Compound	Symmetry	System	Functional	Remark	Result
Cu2Ti5O11	P-1	no spin	r²SCAN+U	-	ΔHf -2.8 eV atom⁻¹
KRbSe	F-43m	-	r2SCAN	-	net magnetic moment μ 0.0 μ_B/atom
cuspidine-type Ga2Pr4O9	-	-	HSE06	4f levels left out	calculated bandgap 5.2 eV
CO4SF2(111) surface	Cmm2	-	r²SCAN+rVV10	-	specific surface energy 0.1 J/m^2
Nb8Rb3O12	I4/mmm	-	r2SCAN	-	shear modulus of elasticity 61 GPa; E-modulus 153 GPa
Ti3Al2Se8Br2	R-3m	-	r²SCAN+rVV10	-	bulk modulus B0 26 GPa
Cr4SeS3	I4/mmm	face: (0 0 1)	r²SCAN+rVV10	-	average surface energy of the equilibrium crystal shape 0.69 J/m^2; Wulff shape flatness 1; Wulff shape elongation 1.02; formation energy at a particle size of 5 nm -0.733 eV atom⁻¹; area fraction of {001} facets in the Wulff shape 18 %
Al10Ga4Sr12O32Te	I-4	sodium on the strontium site (Na_Sr)	the study of a defect (r²SCAN, against HSE06's band edges, with one trapped carrier's self-interaction removed)	-	impurity formation energy for a Fermi level at the center of the band gap 0.29 eV
Ca2Lu3GaSi2O12	I41/acd	-	PBEsol, at the ground state's structure	-	estimated EC − E_5d(Ce³⁺) 0.40 eV
Ta3NaN4	P63/mmc	-	r²SCAN+rVV10	the magnetic order is undecided	maximum local magnetic moment 0.13 μB; μ_0M_s 0.00 T; unsigned degree of spin polarisation at EF 0.00 %; energetic preference for ferromagnetism over the lowest-lying alternative ordering -1.1 meV per magnetic atom
Ag	Fm-3m	-	r2SCAN	-	net magnetic moment μ 0.0 μ_B/atom
Au2Pd3La	P6/mmm	-	r2SCAN	-	density ρ 12.11 g/cm3; decomposition energy (negative if stable) 14 meV per atom; cohesive energy Ec 4.50 eV atom⁻¹; electronic density of states at the Fermi level N(EF) 0.38 per eV per atom
Sr3V2O8	R-3m	-	r²SCAN+U	-	ΔHf -3.1 eV atom⁻¹
Na2SiO3	Cc	interstitial Na	r2SCAN	-	single-atom sodium binding energy in the host -1.08 eV; excess volume of the cell with one added Na atom over the pristine cell 82.0 Å³; insertion voltage for a single Na atom -1.08 V; net spin moment change of the simulation cell after inserting one sodium atom 0.99 μB
Ni2LaAs2(100) surface	Pnma	ISPIN = 1	r2SCAN	-	work function 2.8 eV
NiAg6Al2	I4/mmm	(107) surface, no spin	r2SCAN	-	work function 4.4 eV
TlSbF6	R-3	-	r²SCAN+rVV10	-	shear modulus of elasticity 12 GPa; E-modulus 31 GPa
MnCu3BaN3	P-6m2	-	r2SCAN	-	mean atomic volume 15 Å^3/atom
Ba4As2Te(31-2) surface	Cc	-	r²SCAN+rVV10	-	specific surface energy 0.7 J/m^2
Hf3Y2CaTe3	I4/mmm	-	r2SCAN	-	surface energy γ of the lowest-energy face in its most stable termination 0.34 J/m^2
Ni2Co(0001) surface	R-3m	slab: large	the study of adsorption in BEEF-vdW (on RPBE's structures)	-	BEEF-vdW ensemble spread of the O* binding energy 0.19 eV
Ca2YAgAsBr5	P3m1	-	r²SCAN+rVV10	-	net magnetic moment μ 0.0 μ_B/atom
Li2Y2Ge3	Cmcm	-	r2SCAN	-	density ρ 5.08 g/cm3; decomposition energy (negative if stable) -1 meV per atom; cohesive energy Ec 4.05 eV atom⁻¹; electronic density of states at the Fermi level N(EF) 0.20 per eV per atom
Pd2CaSi2(112) surface	I4/mmm	sites: 2	RPA, on RPBE's structures	-	H adsorption energy (RPA) -0.44 eV; RPA adsorption energy of CO -0.34 eV; adsorption energy difference (H minus CO) in the random phase approximation -0.09 eV
Hf5RbN6	P-3m1	-	r2SCAN	-	Wulff area ratio A_{hkl}/A_total for the dominant form 69 %; Wulff shape elongation 1; Wulff crystal sphericity 0.60; formation energy at a particle size of 5 nm -1.599 eV atom⁻¹
Y2ThIr9	R-3m	-	r2SCAN	-	ΔHf -0.7 eV atom⁻¹
NaSr4GdAg6(AsO4)6	P-1	-	r2SCAN	the magnetic order is undecided	maximum local magnetic moment 6.86 μB; μ_0M_s 0.13 T; energetic preference for ferromagnetism over the lowest-lying alternative ordering 0.0 meV per magnetic atom
CoCs2Te3O12	R-3m	-	r²SCAN+U	-	O2 release energy 0.66 eV per molecule; mass of O2 liberated in step 1 per unit mass of starting material 2.4 %
BeZn3Hg4Se8	C2	-	r²SCAN+rVV10	-	density ρ 6.93 g/cm3; decomposition energy (negative if stable) 26 meV per atom; cohesive energy Ec 2.62 eV atom⁻¹
Al2CuPN4	I-42m	-	r2SCAN	-	ΔHf -1.0 eV atom⁻¹
Fe3Ba3N5(100) surface	P-1	-	r2SCAN	on (100), next to Ba and Fe, at a higher saddle than the lowest, with the bond at 1.67 Å	r²SCAN transition state energy for dissociative chemisorption of H2 0.83 eV
TcWTa14Ba8O48	C2	-	r2SCAN	-	shear modulus of elasticity 38 GPa